lead metastannate [R-3] was studied in r2SCAN+rVV10, where its theoretical density equals 7.58 g/cm^3, its ΔE vs. competing phases equals 31 meV/atom and its atomisation energy per atom equals 4.69 eV atom⁻¹. In experiments on PbSnO3 (phase not stated), the density is 8.1 g/cm³.
Within r2SCAN+rVV10, Tl₂Zr₃P₂ [P-3m1] is found to have a theoretical density of 8.05 g/cm^3, a ΔE vs. competing phases of 224 meV/atom, an atomisation energy per atom of 5.03 eV atom⁻¹ and a DOS at the Fermi level of 0.81 per eV per atom.